Task: estimate the r2SCAN meta-GGA result for iridium substituting for nickel in rhombohedral nickel carbide (1 in every 24 substituted).
Answer: lattice constant a 4.568 Å, lattice constant c 12.91 Å, mean distance from the doped site to its 2 nearest neighbours 1.955 Å and change in volume per atom 1.592 %

Task: estimate the PET-MAD-S 1.6 (machine-learned potential) result for the (010) surface of Ga4N3As (space group Cm) (6.7 Å film).
Answer: surface energy 0.66 J/m2

Q: What does r2SCAN meta-GGA give for AuCu3-type YbIn3(111) surface (5.3 Å slab) (remark: doubtful)?
A: The work function is 3.60 eV.

Q: What does DFT (PBEsol) give for NaSmTe2 (space group R-3m)?
A: The calculated band gap is 0.00 eV.